DFT results

Within revPBE0, CaCdVO₄ (Cm) is found to have a volume of 14 Å³/atom.
Within HSEsol, Cd3HgZn2Se6 (Cm) is found to have a volume of 26 Å³/atom.
Within rVV10, BeMgSn₂As₄ (I4̄2m) is found to have a volume of 26 Å³/atom.
Within PET-OMAD-S (machine-learned potential), PbSiGe6 (I-4) (+3% biaxial strain in the (001) plane) is found to have a volume of 25 Å³/atom.
AgZnAsO₄ (I4̄) was studied in PBEsol, where its volume equals 15 Å³/atom.
Within BEEF-vdW, Li₆Ag₂B (Fm3̄m) is found to have a volume of 16 Å³/atom.
Cs₂HgBr₃Cl (Cm) was studied in r²SCAN+SOC, where its volume equals 39 Å³/atom.
Pd₇Zn (I4/mmm) was studied in PET-OMAD-S (machine-learned potential), where its volume equals 14 Å³/atom.
Ba₂CoAl (R3m) was studied in r²SCAN, where its volume equals 36 Å³/atom.
perovskite Ti₃AlC was studied in LAK, where its volume equals 15 Å³/atom.
K₂PBr₅ (C2) was studied in MACE-MPA-0 (machine-learned potential), where its volume equals 42 Å³/atom.
Within MACE-MPA-0 (machine-learned potential), CoIn (Pm3̄m) is found to have a volume of 15 Å³/atom.